Computed values

| Compound | Space group | System | Method | Remark | Result | expt. |
|---|---|---|---|---|---|---|
| cubic K$_3$ScI$_6$ | Fm$\bar{3}$m | - | DFT-PBE | - | a-axis lattice constant 12.44 angstrom; calculated density 3.187 g cm⁻³; average nearest-neighbor distance ⟨d$_{NN}$⟩ 3.233 angstrom | - |
| rhombohedral Ga$_6$AlP$_3$As$_4$ | R3m | uniaxial [11$\bar{2}$0] strain of +1.5% | AM05 | - | hole effective mass m$_h$* harmonically averaged over directions 0.168 m₀ | - |
| rutile HfO$_2$ | - | - | DFT-PBE | - | ΔH$_f$ -3.55 eV per atom | HfO2 (phase not stated): formation enthalpy = -271.1 kcal/mol (298 K) |
| orthorhombic Be$_3$ZnO$_4$ | Amm2 | uniaxial [010] strain of +0.75% | DFT-PBE | - | lowest ω$_{opt}$(Γ) (< 0 if imaginary) 112.7 cm^-1 | - |
| Mn2Te3 | R-3c | - | DFT-PBEsol | - | net magnetic moment μ 0.00 μB per atom | - |
| trigonal ordered WS$_{1.5}$Se$_{0.5}$ | P$\bar{3}$m1 | - | revPBE | doubtful: it includes the strain energy of another functional's geometry | ΔE relative to the P3m1 configuration 0.591 meV per atom | - |
| trigonal ordered Hg$_{0.5}$Cd$_{0.5}$S | P3m1 | - | PET-OMat-S (machine-learned potential) | - | Hill shear modulus 16.44 GPa; E$_{VRH}$ 44.57 GPa; elastic stiffness constant C$_{11}$ 73.90 GPa; elastic stiffness constant C$_{12}$ 42.99 GPa; elastic stiffness constant C$_{13}$ 35.89 GPa; elastic stiffness constant C$_{33}$ 85.24 GPa | - |
| monoclinic ordered Zr$_{1.5}$Ti$_{0.5}$O$_3$Te | Pm | (010)-plane biaxial strain: +0.8% | DFT-PBE | - | volume 17.5 Å^3/atom | - |